Computed values

[r²SCAN+rVV10] orthorhombic K2RuONBr5 (space group Pnma, orthorhombic): density = 3.82 g/cm³, energy above competing phases = 7 meV/atom, cohesive energy = 3.45 eV/atom
[r²SCAN] monoclinic Nb2NiAs (space group P21/m, monoclinic), (11-2) slab, no spin: work function = 4.32 eV